First-principles data

Formula	Space group	System	Functional	E$_{form}$ [eV/atom]
In$_{3}$C$_{2}$	P4/mmm, tetragonal	-	r2SCAN meta-GGA	0.81
SiTeSe	P2$_{1}$/c, monoclinic	-	r2SCAN+rVV10	-0.29
InGa$_{3}$O$_{6}$	Cm, monoclinic	-	r2SCAN meta-GGA	-2.00
MgV$_{2}$(BO$_{3}$)$_{2}$	Pnnm, orthorhombic	-	r2SCAN+U	-2.59
V$_{5}$W$_{4}$Si$_{7}$	I222, orthorhombic	ISPIN = 1	r2SCAN meta-GGA	-0.38
YVCo$_{3}$	Pmmn, orthorhombic	-	r2SCAN meta-GGA	-0.09
SrY2Te4	Pnma	-	r2SCAN+rVV10	-1.79
Zr$_{5}$Al$_{3}$C$_{2}$	P6$_{3}$/mmc, hexagonal	-	r2SCAN meta-GGA	-0.62
Ba5SrNd2Fe4O15	Cc	-	r2SCAN+U+rVV10	-2.75
MnCoNi$_{3}$Be$_{2}$Si	P4/nmm, tetragonal	-	r2SCAN meta-GGA	-0.44
Ti7TaC8	Fm-3m	-	r2SCAN meta-GGA	-0.98
BaPtI$_{4}$	I4/mcm, tetragonal	-	r2SCAN meta-GGA	-1.05
AlF	P4/mmm, tetragonal	-	r2SCAN meta-GGA	-2.50
Au$_{2}$RuSe$_{3}$	C2/m, monoclinic	-	r2SCAN+rVV10	-0.06
AlTaWO$_{7}$	P2$_{1}$/c, monoclinic	-	r2SCAN+rVV10	-2.86
Co$_{2}$Al$_{2}$S$_{5}$	R3m, rhombohedral	-	r2SCAN+rVV10	-0.91
SrMnGa$_{2}$O$_{6}$	C2/c, monoclinic	-	r2SCAN+U	-2.34
Cu$_{3}$Co$_{9}$O$_{16}$	Cm, monoclinic	-	r2SCAN+U	-1.15
Ni$_{6}$Ir	C2/m, monoclinic	-	r2SCAN meta-GGA	0.00
GaRhF$_{6}$	P2$_{1}$/c, monoclinic	-	r2SCAN meta-GGA	-2.35
Y$_{2}$Ag$_{3}$Sb$_{3}$	R3c, rhombohedral	-	r2SCAN+rVV10	-0.62
ScAs$_{3}$S$_{6}$	P$\bar{1}$, triclinic	-	r2SCAN+rVV10	-0.64
AgCuPdO$_{2}$	P1, triclinic	-	r2SCAN meta-GGA	-0.46
Mg7NiMn6O14	R-3	-	r2SCAN+U	-2.44
Sc$_{3}$Ga$_{2}$	Immm, orthorhombic	-	r2SCAN meta-GGA	-0.56
NiGa$_{2}$Sb$_{3}$	P3m1, trigonal	-	r2SCAN+rVV10	-0.02
Mn$_{2}$Fe$_{3}$NiB$_{3}$	Fmmm, orthorhombic	-	r2SCAN meta-GGA	-0.23
PmTaBr$_{8}$	P$\bar{1}$, triclinic	-	r2SCAN+rVV10	-1.47
Mn$_{6}$GeO$_{8}$	I$\bar{4}$, tetragonal	-	r2SCAN+U	-1.78
Mo$_{4}$C	Pmn2$_{1}$, orthorhombic	-	r2SCAN meta-GGA	-0.05
RhMo$_{2}$Te$_{4}$	P$\bar{1}$, triclinic	-	r2SCAN+rVV10	-0.23
PdAgGa$_{2}$	P4/mmm, tetragonal	-	r2SCAN meta-GGA	-0.22